Calculated properties

According to r²SCAN+rVV10//rev-vdW-DF2, Al(CH3)3* dissociation to Al(CH3)2* + CH3* on Ru(0001) with 2.5 acac/nm² preadsorbed (1.59 nm² cell, acac: acetylacetonate) (remark: the same calculation in rev-vdW-DF2 missed its lab check on clean surfaces' barriers; an adsorbed state may be short-lived; the barrier may be too low, as DFT didn't follow the whole path; the saddle is mainly another motion than the bond's breaking) has an activation barrier from the adsorbed reactant of 0.25 eV. According to harmonic transition-state theory on rev-vdW-DF2, the reaction Rh(cyclo[CCH2CH2CHCHCH2CH2CH])(acac)* → Rh(acac)* + cyclo[CCH2CH2CHCHCH2CH2CH]* on Rh(211) (acac: acetylacetonate) (remark: this method missed its lab check on barriers; an adsorbate's ring lies on the surface, and has nearly left its metal) has a log10 of the forward rate constant in s⁻¹ (200 °C) of 11.8, a log10 of the forward rate constant in s⁻¹ (300 °C) of 11.9 and a log10 of the forward rate constant in s⁻¹ (400 °C) of 12.0. According to r²SCAN+rVV10, the reaction OH* + H* → H2O(g) (recombinative desorption) at an adatom and the nearest rest atom (N-H and Al-OH) on AlN(0001)-2x2 (N adatoms, otherwise H-covered) (in-plane supercell area 1.00 nm²) (remark: the saddle may be that of another motion) has a H-O distance at the transition state (a bond that the reaction forms) of 0.98 Å, a N-H distance at the transition state (a bond that the reaction breaks) of 2.75 Å, a Al-O distance at the transition state (a bond that the reaction breaks) of 1.95 Å and a lower bound on the transition state's imaginary frequency of 160 cm-1. According to PBEsol with a finer k-mesh on r²SCAN+rVV10 geometries, the Pt(111)/w-Al0.67Sc0.33N(0001)/Pt(111) capacitor in short circuit (8 cation planes, ordered alloy, rarer cation in zigzag chains, fcc Pt strained to fit, abrupt single-domain slab, top electrode terminated by an Mo plane in place of its first Pt plane, P pointing toward the top interface) (remark: the same calculation in HSE06 missed its lab check; an electrode reconstructed) has an electron barrier (interface that the polarization points away from) of 1.49 eV, an electron barrier (interface that the polarization points toward) of 1.21 eV, a hole barrier (interface that the polarization points away from) of 1.26 eV and a hole barrier (interface that the polarization points toward) of 1.54 eV.